According to r2SCAN, NaAgBeSiS₄ in Pc has a volume of 19.9 Å³ per atom.

According to r2SCAN, Li₃Ni₂ in R3̄m has a volume of 12.4 Å³ per atom.

According to r²SCANh, SrZr₄N₆ in P2/m has a volume of 14.7 Å³ per atom.

According to LDA, Sc₂AsP in R3̄m has a volume of 18.4 Å³ per atom.

According to r2SCAN, Ti₂Nb₂N₃ in Pmma has a volume of 11.2 Å³ per atom.

At the r²SCAN+rVV10 level, Mg₂ZnBeTe₄ in I4̄ shows a volume of 29.1 Å³ per atom.

According to r2SCAN, Ta₃W₂In in P4/nmm has a volume of 18.5 Å³ per atom.

At the r2SCAN level, Ni2Au3Zn2Ga in P4/nmm shows a volume of 14.2 Å³ per atom.

According to r2SCAN, Ni16Ge15Te in Pm has a volume of 13.7 Å³ per atom.

According to r²SCAN+D4, Lu₂C in Fd3̄m has a volume of 20.4 Å³ per atom.

At the r2SCAN level, Ga₅(As₄O₁₃)(AsO₄)₃ in P3 shows a volume of 13.1 Å³ per atom.

At the r2SCAN level, Gd₂Zr₂O₇ (gadolinium zirconate) in Ama2 shows a volume of 13.3 Å³ per atom.